Formula & Space group & Theory & Remark & E$_{mix}$ (ref. BiAs$_3$S$_6$ and BiP$_3$S$_6$, both P21/m) [meV/atom] \\
\hline
Bi2As3P3S12 & Pm & r2SCAN+D3(BJ) & doubtful: the cell and its end members may not have kept one structure & 4.501 \\